First-principles data

zinc-blende ZnS (F-43m) by hybrid DFT (HSE06) => HSE06 Fermi surface complexity factor for electrons 1, smallest principal electron effective mass (HSE06) 0.21 m₀, HSE06 electron effective mass along the heaviest direction 0.21 m₀, assured electron complexity factor (HSE06) 1, assured conduction-band density of states effective mass at the HSE06 level 0.20 m₀, minimum vertical separation between the two lowest conduction bands near the CBM (HSE06, up to 5 eV) 4.15 eV